Calculated properties

With transition-state theory on optB88-vdW//r2SCAN+rVV10, we obtain for bis(2,4-dimethylpentadienyl)ruthenium adsorbed on OH/NH-covered β-Si3N4(0001), with 6.0 OH nm⁻² and 6.0 NH nm⁻² (1.50 nm² periodic slab model) (remark: not checked against measurements; the slab has a lower form) a kB T² d ln k_des/dT for molecular desorption at 250 °C of 0.90 eV, a log10[k_des,mol (s⁻¹)] at 150 °C of 7.0, a log10[k_des,mol (s⁻¹)] at 250 °C of 9.1, a log10[k_des,mol (s⁻¹)] at 350 °C of 10.4 and a log10[k_des,mol (s⁻¹)] at 450 °C of 11.4.